When SrCaLaBiO6 (Pc) is calculated with r2SCAN+rVV10, the lattice thermal conductivity κ_a at 300 K from r2SCAN BTE calculations is 2.74 W m-1 K-1, the κ_L along b at 300 K (r2SCAN, phonon BTE) is 2.59 W m-1 K-1, the lattice thermal conductivity along the c axis at 300 K (BTE, r2SCAN) is 2.82 W m-1 K-1, the cutoff MFP giving half of the total lattice thermal conductivity at 300 K by the BTE with the r2SCAN meta-GGA is 45.5 nm, the r2SCAN-BTE orientationally averaged lattice thermal conductivity at 300 K in the isotopically pure limit is 2.70 W m-1 K-1 and the τ_4ph⁻¹/τ_tot⁻¹ for heat-carrying modes (r2SCAN-BTE, T = 300 K) is 12.0 %.
We ran r2SCAN on KAs (P212121) and found that its lattice thermal conductivity κ_a at 300 K from r2SCAN BTE calculations is 1.01 W m-1 K-1, its κ_L along b at 300 K (r2SCAN, phonon BTE) is 0.56 W m-1 K-1, its lattice thermal conductivity along the c axis at 300 K (BTE, r2SCAN) is 0.61 W m-1 K-1, its cutoff MFP giving half of the total lattice thermal conductivity at 300 K by the BTE with the r2SCAN meta-GGA is 9.7 nm, its r2SCAN-BTE orientationally averaged lattice thermal conductivity at 300 K in the isotopically pure limit is 0.73 W m-1 K-1 and its τ_4ph⁻¹/τ_tot⁻¹ for heat-carrying modes (r2SCAN-BTE, T = 300 K) is 9.8 %.
When CuAlTeSe (Cc) is calculated with r2SCAN, the lattice thermal conductivity κ_a at 300 K from r2SCAN BTE calculations is 6.49 W m-1 K-1, the κ_L along b at 300 K (r2SCAN, phonon BTE) is 6.10 W m-1 K-1, the lattice thermal conductivity along the c axis at 300 K (BTE, r2SCAN) is 7.02 W m-1 K-1, the cutoff MFP giving half of the total lattice thermal conductivity at 300 K by the BTE with the r2SCAN meta-GGA is 149.6 nm, the r2SCAN-BTE orientationally averaged lattice thermal conductivity at 300 K in the isotopically pure limit is 6.66 W m-1 K-1 and the τ_4ph⁻¹/τ_tot⁻¹ for heat-carrying modes (r2SCAN-BTE, T = 300 K) is 13.3 %.
We ran r2SCAN on Li2SrSiTe4 (I-42m) and found that its lattice thermal conductivity κ_a at 300 K from r2SCAN BTE calculations is 1.44 W m-1 K-1, its κ_L along b at 300 K (r2SCAN, phonon BTE) is 1.44 W m-1 K-1, its lattice thermal conductivity along the c axis at 300 K (BTE, r2SCAN) is 1.09 W m-1 K-1, its cutoff MFP giving half of the total lattice thermal conductivity at 300 K by the BTE with the r2SCAN meta-GGA is 15.8 nm, its r2SCAN-BTE orientationally averaged lattice thermal conductivity at 300 K in the isotopically pure limit is 1.35 W m-1 K-1 and its τ_4ph⁻¹/τ_tot⁻¹ for heat-carrying modes (r2SCAN-BTE, T = 300 K) is 13.2 %.